Q: What does r²SCAN give for Li3CaCuN2 in Imma?
A: The magnetic moment is 0.00 μ_B/atom.

Task: estimate the r²SCAN result for CuAlTeS in I212121.
Answer: magnetic moment 0.00 μ_B/atom

Task: estimate the r²SCAN result for rock-salt MgS in Fm-3m.
Answer: magnetic moment 0.00 μ_B/atom

Q: What does r²SCAN give for K2P2S6 in Immm?
A: The magnetic moment is 0.00 μ_B/atom.